Calculated properties

Formula & Symmetry & Case & Theory & Remark & Result \\
\hline
gaseous HfCl2(OMe) & - & name: dichloro(methoxo)hafnium & binary-encounter-Bethe (BEB) theory on G0W0 levels//ωB97X-D3(BJ) & not checked against measurements & peak total electron-impact ionization cross section 16.2 Å²; electron energy at the peak of the ionization cross section 71 eV \\
amorphous In-Ga oxide (In:Ga = 3:1) & - & O atom (neighbours In at 2.05 Å (which has 4 O), In at 2.14 Å (6 O), In at 2.22 Å (6 O), In at 2.51 Å (6 O)), defect-free, quenched sample 7, 1 eV broadening, energy scale calibrated to ZnO's measured peak & r2SCAN with a full core hole & not checked against measurements; a learned potential made the glass & peak cross-section of the O K-edge absorption (1st of 3 peaks) 1.01 Mb; peak cross-section of the O K-edge absorption (2nd of 3 peaks) 0.87 Mb; peak cross-section of the O K-edge absorption (3rd of 3 peaks) 0.49 Mb \\
Nb$_4$N$_3$ & #139 & vacancy-mediated migration of Ir, Nb-site species + V_Nb pair, chemical-potential range cut off by elemental precipitation or spontaneous vacancies, stability against other compounds not imposed & PBEsol on r2SCAN geometries & the same calculation in r2SCAN missed its lab check; diffusion in real samples may be far faster & activation energy of diffusion with equilibrium vacancies (Nb-rich) 5.27 eV; activation energy of diffusion with equilibrium vacancies (N-rich) 3.24 eV \\
interstitial Cl in the subsurface of Si-terminated TaSi$_2$(10$\bar{1}$2) & - & 1.0 chlorine atoms per nm², in the most stable of the sites lying up to 2.15 Å under the surface & r2SCAN+rVV10 on rescaled rev-vdW-DF2 geometries & the same calculation in rev-vdW-DF2 missed its lab check on pure metals; a host atom moved far off its site; metastable, as a structure with a displaced host atom lies over 1 eV lower & absorption energy (Cl taken from gaseous HCl minus ½ H2, negative if exothermic) 5.73 eV \\
Sb substituting for Si at the coincidence interface of Si-terminated NiSi2(111) with N-terminated TiN(111) & - & one solute atom per 0.88 nm², matched at 7:12 surface cells, rotated by 10.9°, TiN strained by -2.8% and -2.8% & PBEsol & the same calculation in r2SCAN missed its lab check; an idealized interface, with no sites tried inside the TiN; the fracture surfaces are metastable; the conductor would break within itself first & Rice-Wang change in the work of separation per solute atom (negative if embrittling) (solute on the TiN fracture surface) -2.01 eV \\
amorphous InGaZnO_x (In/Ga/Zn molar ratio 2/3/1) & - & O atom (bonded to 3 In; 2.86 Å from the defect) at an O vacancy holding one H (charge +1; as H on metal; the missing O was bonded to 2 In, 1 Ga and 1 Zn; nearest metals Ga at 2.1 Å, In at 2.2 Å, Zn at 2.3 Å, In at 2.9 Å and Ga at 3.5 Å) & HSE06 on r2SCAN geometries & such values missed their lab check; a learned potential made the glass & quadrupole coupling C_Q of ¹⁷O 5.21 MHz \\
amorphous In-Zn mixed oxide with a molar In-to-Zn ratio of 1:2 & - & O atom (bonded to 2 In and 2 Zn; 2.69 Å from the defect) at an O vacancy (charge +2; the missing O was bonded to 1 In and 3 Zn; nearest metals Zn at 2.3 Å, In at 2.4 Å, Zn at 2.8 Å, Zn at 2.9 Å and Zn at 3.0 Å) & HSE06 on r2SCAN geometries & such values missed their lab check; a learned potential made the glass & quadrupole coupling C_Q of ¹⁷O -2.92 MHz \\
cubic Y$_2$O$_3$ & #206 & vanadium on the Y site, at the Y site with 6 O neighbors (average distance 2.28 Å), spin moment 0 μB in the +2 charge state and 1 μB in the +1 charge state & HSE06 + one-dimensional multiphonon theory & the host also self-traps holes; such values missed their lab check badly, and real capture can be far faster & direct multiphonon capture cross-section at 300 K (hole capture at charge +1) 7.8e-21 cm²; direct multiphonon capture cross-section at 150 K (hole capture at charge +1) 2.4e-22 cm²; direct multiphonon capture cross-section at 450 K (hole capture at charge +1) 5.1e-20 cm²; direct multiphonon capture coefficient at 300 K (hole capture at charge +1) 5.4e-14 cm³/s; activation energy of the capture cross-section near 300 K (hole capture at charge +1) 0.13 eV \\
SiH$_3$N(CH$_3$)$_2$ adsorbed on the Si-terminated Mo$_3$Si(110) surface pre-covered by 17.7 Mo nm⁻² & - & in-plane cell area 1.35 nm² & optB88-vdW//rev-vdW-DF2 & the same calculation in rev-vdW-DF2 missed its lab check on clean surfaces; it may split as it lands & adsorption energy (negative if bound) -3.39 eV; change in adsorption energy from the clean surface (positive if weaker) -1.29 eV \\
wurtzite AlN & - & N–N complex (N$_{i}$–N$_{i}$), charge +1, spin 1/2, about C1 symmetry, nucleus: Al with 4 N at 1.87 to 1.88 Å, 2.66 Å from the atom with the most spin & HSE06 & - & quadrupole coupling eQVzz/h of ²⁷Al 5.07 MHz; field-gradient asymmetry η 0.85; net spin on the atom (in its Voronoi cell) 0.006 electrons; net s spin on the atom (in its PAW sphere) 0.002 electrons; net p spin on the atom (in its PAW sphere) 0.003 electrons; net d spin on the atom (in its PAW sphere) 0.002 electrons \\
zircon (ZrSiO$_4$) & - & N on the O site & r2SCAN & - & distance from the N atom to its nearest neighbour, O (charge +5) 1.15 Å; displacement of the N atom from the lattice site (charge +5) 1.55 Å; distance from the N atom to its nearest neighbour, O (charge +4) 1.17 Å; displacement of the N atom from the lattice site (charge +4) 1.24 Å \\
α-cristobalite SiO$_2$(101) surface with 4.9 single silanol groups per nm² & - & band of the Si-O stretch of OH bonded to Si (mixed with the motion of the slab's own bonds; the higher in wavenumber of 2 such; one mode per cell) at the reacting site after the step O-HfCl3* + H2O2 → O-HfCl2(OOH)* + HCl (earlier: HfCl4 binds at O-H and loses Cl as HCl), in-plane cell area of 1.6 nm² & rev-vdW-DF2 & the product may have lower forms & mean length of the stretching bonds 1.625 Å \\
cyclo[CH(SiH$_2$)CHCHCHCH](ad) → C5H5(ad) + SiH$_2$(ad) reaction on the Si termination of HfSi(210) (unit cell with b < c < a) & - & - & harmonic transition-state theory on rev-vdW-DF2 & this method missed its lab check on barriers & log10 of the forward rate constant in s⁻¹ (200 °C) 9.8; log10 of the forward rate constant in s⁻¹ (300 °C) 10.5; log10 of the forward rate constant in s⁻¹ (400 °C) 11.1; log10 of the backward rate constant in s⁻¹ (300 °C, per site at unit coverages) 3.8 \\
amorphous Ga-Zn oxide (Ga:Zn = 2:1) & - & O atom (bonded to 2 Ga and 1 Zn; 3.05 Å from the defect) at an O vacancy (charge 0; the missing O was bonded to 3 Ga; nearest metals Ga at 1.4 Å, Ga at 1.6 Å, Ga at 2.0 Å, Zn at 3.4 Å and Ga at 3.5 Å) & r2SCAN & such values missed their lab check; a learned potential made the glass & quadrupole coupling C_Q of ¹⁷O 5.41 MHz; field-gradient asymmetry η 0.25 \\
amorphous InGaZnO_x (In/Ga/Zn molar ratio 5/1/3) & - & Zn atom (bonded to 4 O; 3.37 Å from the defect) at interstitial H (charge -1; as H on metal; nearest metals In at 1.8 Å, In at 1.9 Å, Zn at 2.7 Å, Zn at 3.4 Å and In at 3.4 Å) & r2SCAN & not checked against measurements; a learned potential made the glass; usually not the lowest form at this charge; includes a lasting rearrangement of the glass; without the cell's charged background, about 0.2 eV higher per unit of positive charge; with the core hole its sign may differ & initial-state Zn 1s binding-energy shift (relative to its element's mean in the defect-free film) 0.03 eV; initial-state Zn 1s binding-energy shift (relative to the same atom without the defect) -0.39 eV \\
hexagonal La$_2$O$_3$ & - & H–Si complex (H$_{i}$–Si$_{La}$), charge state +2 & r2SCAN & - & Bader charge of O (one atom 1.4 Å from the defect's centre) -1.56 e; Bader charge of O (one atom 1.5 Å from the defect's centre) -1.56 e; Bader charge of O (one atom 2.2 Å from the defect's centre) -1.41 e; Bader charge of O (one atom 2.5 Å from the defect's centre) -1.56 e; Bader charge of O (one atom 2.7 Å from the defect's centre) -1.53 e; Bader charge of La (one atom 3.2 Å from the defect's centre) 2.11 e \\